First-principles data

* bare molybdenum(110), MoCl5 adsorbed on a full inhibitor layer of 1-octanethiol (bound by OctSH → C8H17S* + ½ H2; 5.9 per nm²), 1.54 nm² cell, gas at 10 Pa: transition-state theory on rev-vdW-DF2//r²SCAN+rVV10 (remark: not checked against measurements; the adsorbed precursor is ionized, so this holds only at about one per cell; with estimated vibrations) log10 of the equilibrium fractional coverage by the intact molecule at 400 °C, ignoring reactions -6.3